Calculated properties

At the LC-ωPBE-D3(BJ)/SMD//B3LYP-D4 level, the aqueous cleavage of the Si-Si bond of Si(OH)-Si at a corner of a ten-atom cage cut from silicon and capped with H, as on a (111) face (a cluster model of silicon) by water (helped by H3PO4) (3 additional explicit water molecules, 1 M etchant, associative mechanism) (remark: this method missed its lab check) shows an effective activation Gibbs energy at 25 °C (maximum rise above the lowest preceding minimum, reactants included) of 119.2 kJ/mol and a log10 k (Eyring, per bond, k in s⁻¹, 25 °C, 1 M etchant) of -8.1.
According to PBEsol + non-self-consistent spin-orbit coupling on rescaled r²SCAN geometries, a freestanding 0.77-nm-diameter nanowire oriented along the [001] direction of Al3Hf (space group I4/mmm, #139) (Al3Ti-type (D022), 24 atoms per axial period, composition Al18Hf6) (remark: partly reconstructed from the ideal cut; functionals differ widely on its moments; its moments gain little, and may vanish with more k-points) has a N(EF) of 0.847 states/(eV atom).
At the RPBE level, an ordered alloy with Se on 1 of 16 Si sites in Si (space group Fd-3m) (neutral Si15Se cell of symmetry R3m) (remark: a metastable form, as the cell has a lower one with no load) shows an average lattice parameter a referred to the host unit cell of 5.519 Å, an averaged lattice parameter α (host-cell basis) of 89.42 °, a mean host-cell angle β of 89.42 ° and a mean cell angle γ of the host's cell of 89.42 °.
According to r²SCAN, Mg on Si's site next to S on O's site in alpha-quartz SiO2 (space group P3221) (charge +2, C1 symmetry) has a mean separation of the defect's sulfur atom from 2 neighbouring oxygen atoms of 1.608 Å and a net spin magnetic moment of 0 μ_B.
At the r²SCAN-D4//rev-vdW-DF2 level, solid Cr(tBu-amd)2(C4H6N3) (C4H6N3 has SMILES Cc1n[n-]c(C)n1) (crystalline molecular solid, C2/c symmetry, primitive-cell Z = 2) (remark: the same calculation in rev-vdW-DF2 missed its lab check on differences between like compounds) shows a magnitude of the static lattice energy (vibrations neglected) of 130.6 kJ/mol, a molar enthalpy of sublimation at T = 298 K of 125.8 kJ/mol and a static sublimation energy (D4 dispersion term only) of 93.6 kJ/mol.
According to binary-encounter-Bethe (BEB) theory on Hartree-Fock orbitals with an ωB97M-V threshold, gaseous Al(CF3)3 (name: tris(trifluoromethyl)aluminium) (remark: this method missed its lab check; its ionization threshold is unsure) has a maximum total electron-impact ionization cross section of 14.4 Å².
At the r²SCAN+rVV10 level, the band of the C-H stretch of CH3 bonded to Si (mixed with the antisymmetric C-H stretch of CH3 bonded to N; one mode per cell) at the reacting site after the step SiMe3(NMe2) → SiMe3* + NMe2* on bare (010) surface of β-Ga2O3 (supercell cross-section 1.4 nm²) (remark: not checked against measurements; the product may have lower forms) shows an IR intensity per cell from the dynamic dipole normal to the surface of 0.5 km/mol.
At the BEEF-vdW on rev-vdW-DF2 geometries level, an ordered monolayer of the carboxylic acid C8H8O2 (R-COOH → RCOO* + H*, R = benzyl, H* on a surface anion) on clean (-111) surface of monoclinic ZrO2 (2.25 molecules/nm², 1 per cell) (remark: this kind of calculation missed its lab check; such changes were mostly too negative) shows a ΔΦ (vacuum level shift, no band bending) of -1.06 eV.
According to harmonic transition-state theory on RPBE//rev-vdW-DF2, TaNI4* → TaNI3* + I* on the N-terminated ε-TaN(10-11) surface has a lg(k_rev/s⁻¹) at 300 °C, site-normalised, unit coverages of -1.1.
At the ωB97M-V/SMD//B3LYP-D4 level, the SiH-Si + OH⁻ reaction in water (Si–Si cleavage, (111)-like corner of the H-capped Si10 cage) (3 additional explicit water molecules, 1 M etchant, associative mechanism) (remark: this method missed its lab check; the change with temperature is unreliable) shows an effective activation Gibbs energy at 80 °C (maximum rise above the lowest preceding minimum, reactants included) of 67.9 kJ/mol and a log10 k (Eyring, per bond, k in s⁻¹, 80 °C, 1 M etchant) of 2.8.
According to r²SCAN, Mg_Ge in alpha-quartz GeO2 (space group P3_121, #152) (magnetic moment 4 μB in charge state +2 and 3 μB in charge state +1, metastable configuration in charge states +2 and +1) (remark: the same atoms are lower as another defect; one charge would lose its carrier to a band; from an extrapolated curve; such barriers missed their lab check, and real ones can be far lower) has a Marcus hole-capture barrier, q = +1 of 0.42 eV.
According to RPBE//rev-vdW-DF2, SiF2I2* → SiFI2* + F* on Si/Ti-terminated Ti5Si3(0001) (remark: the program warned about an electronic state; an adsorbate has partly split; the barrier may be too low, as DFT didn't follow the whole path; it probably has a faster way to split) has a forward barrier Ea,fwd, referenced to the adsorbed reactant of 0.14 eV.
According to HSE06 on r²SCAN geometries, the O atom (of those within 4 Å) whose 1s level changes most at an O vacancy (charge +2) in amorphous Ga-Zn oxide (Ga:Zn = 1:2) (remark: such values missed their lab check; a learned potential made the glass; most sites include a lasting rearrangement of the glass) has a ¹⁷O NMR quadrupolar coupling magnitude abs(C_Q), averaged over 31 sites of 4.10 MHz, a smallest magnitude of C_Q = e²qQ/h for ¹⁷O among 31 sites of 1.41 MHz, a largest absolute ¹⁷O quadrupole coupling constant C_Q among 31 sites of 6.56 MHz, a ¹⁷O C_Q magnitude std. dev. (1σ, 31 sites) of 1.43 MHz, a mean absolute nuclear quadrupole coupling constant C_Q of oxygen-17 across the 5 sites bonded to 2 gallium and 1 zinc neighbours of 5.87 MHz and a mean absolute nuclear quadrupole coupling constant C_Q of oxygen-17 across the 4 sites bonded to 2 gallium and 2 zinc neighbours of 3.20 MHz.
At the HSE06 on r²SCAN geometries level, a Ga atom (bonded to 5 O at 1.87 to 2.04 Å) in a-GaZnO (Ga:Zn = 5:1) (pristine, quenched model 3) (remark: such values missed their lab check; a learned potential made the glass) shows a quadrupole interaction constant C_Q of the ⁷¹Ga nucleus of 6.4 MHz.
According to GGA-PBEsol, zinc blende AlN with In on 12.5% of the cation sites and Gd on 12.5% of the cation sites (stress-free, one quasi-random Al36In6Gd6N48 cell) (remark: not checked against measurements) has an energy relative to the wurtzite phase of 49.5 meV per formula unit.
At the HSE06 on r²SCAN geometries level, an O atom (bonded to 1 Ga and 2 Zn; to 1 In, 1 Ga and 2 Zn without the defect; 3.44 Å from the defect) at an O vacancy (charge +2; the missing O was bonded to 1 In, 1 Ga and 2 Zn; nearest metals Ga at 2.2 Å, Zn at 2.2 Å, Zn at 2.3 Å, In at 2.5 Å and Zn at 2.9 Å) in In-Ga-Zn oxide (amorphous, 1:3:6 metal atomic ratio) (remark: such values missed their lab check; a learned potential made the glass) shows a nuclear quadrupole coupling constant C_Q of ¹⁷O of 5.31 MHz.
According to rev-vdW-DF2, the reaction MoH2(cyclo[CCHCHCHCH])(Cp)* → MoH2(Cp)* + cyclo[CCHCHCHCH]* on Mo/N-terminated β-Mo2N(001) has a Mo-C bond length in the transition state (breaking bond) of 2.82 Å, a magnitude of the imaginary vibrational wavenumber at the saddle point, slab kept rigid of 77 cm-1, a net QTAIM charge on the adsorbate in the transition state of -1.03 e and a zero-point energy contribution to the forward activation barrier of 0.00 eV.
According to LC-ωPBE-D3(BJ)/SMD//B3LYP-D4, the OH⁻-induced splitting of the Si–N bond of the water-solvated silicon nitride cluster SiF3-NHSiH3 (2 additional explicit water molecules, 1 M etchant, associative mechanism) (remark: this method missed its lab check; in ωB97M-V/SMD it lies below a neighboring minimum, so is no barrier from that side) has a ΔG(TS3, Si–N cleavage + H transfer) vs. separated reactants at 25 °C of -30.2 kJ/mol.
According to harmonic transition-state theory on RPBE//rev-vdW-DF2, Mo(CH2CHCH2)4* → Mo(CH2CHCH2)3(CH2CHCH)* + H* on Mo(110) already carrying 2.9 × 10¹⁴ CH2CHCH2/cm² (cell cross-section 1.75 nm^2) (remark: the layer rearranges into a higher form than its reference, and a lower one may exist; the search may have missed a lower arrangement of the layer; a lower path may have been missed; any barrier to entering the layer is left out; may be too fast, as any rise to the separated fragments isn't counted) has a base-10 logarithm of the reaction probability per incident gas molecule at 300 °C, if not blocked by the layer of -19.9.
According to r²SCAN+rVV10//rev-vdW-DF2, H2O adsorbed on the MeCp-precovered Ru(0001) surface (1.9 MeCp/nm²) (cell cross-section 1.59 nm^2) (remark: the same calculation in rev-vdW-DF2 missed its lab check on clean surfaces; the clean surface's cell may differ in width) has an adsorption energy difference from the bare surface (positive if weaker) of 0.09 eV.
At the rev-vdW-DF2 level, Al(CH3CH(CH2)CH3)2(Me-amd) adsorbed on Al-terminated Ni2Al3(10-11) (Me-amd: N,N'-dimethylacetamidinate) (remark: this method missed its lab check on binding energies) shows an adsorption Gibbs free energy ΔG_ads(T, p) at T = 200 °C and p = 10 Pa, harmonic approximation of -0.60 eV, an adsorption Gibbs free energy ΔG_ads(T, p) at T = 300 °C and p = 10 Pa, harmonic approximation of -0.24 eV and an adsorption Gibbs free energy ΔG_ads(T, p) at T = 400 °C and p = 10 Pa, harmonic approximation of 0.13 eV.
According to RPBE on r²SCAN geometries, an In atom dissolved interstitially in amorphous Ti38B25N37 (atom relaxed after insertion at the largest voids, unweighted mean over sites) (remark: not checked against measurements; a learned potential made the glass) has a solution energy with respect to elemental bulk In of 2.31 eV.
According to rev-vdW-DF2//r²SCAN+rVV10, the reaction AlCl3(g) + H* → AlCl2* + HCl(g) (exchange with a surface group; the molecule's Cl atom bonds to the surface group's H atom, and the rest of the molecule stays on the surface) at a surface N adatom on H-terminated InN(0001)-(2×2) with N adatoms (periodic surface cell, 1.30 nm²) (remark: not checked against measurements) has an adsorption energy prior to reaction, negative for binding of -2.84 eV, a reaction energy from separated reactants to separated products of 0.27 eV, a reaction energy to the adsorbed product state, referenced to the separated reactants, before desorption of -0.10 eV and a desorption energy of the gaseous product of 0.37 eV.
At the r²SCAN+rVV10//rev-vdW-DF2 level, the reaction NiCp(NO)(g) + HCHO(g) → Ni(s) + 5/2 C2H2(g) + CO(g) + H2(g) + NO(g) (remark: this method missed its lab check, putting depositions too far uphill) shows an electronic contribution to the reaction energy of 6.80 eV, a Gibbs reaction energy at 200 °C, all gases at 1 bar each of 3.77 eV, a Gibbs reaction energy at 300 °C, all gases at 1 bar each of 3.23 eV and a Gibbs reaction energy at 400 °C, all gases at 1 bar each of 2.68 eV.